Calculated properties

| compound | system | method | remark | E_ads of the reactant prior to reaction (more negative = stronger binding) [eV] |
|---|---|---|---|---|
| a-SiO2 with 4.1 OH/nm² | etch step (*O)2Si(OH)2 + HF(g) → (*O)SiF(OH)2 + *OH (HF breaking the Si-O back bond, with a neighbouring group of the surface as the proton's relay), initial d(Si–O) = 1.60, 1.63, 1.64, 1.64 Å at one Si site, 1.45 nm² supercell | r2SCAN+rVV10 | not checked against measurements; one patch of a glass that a learned potential made; one site of one small amorphous model; the surface is metastable, as it has a lower form | -0.78 |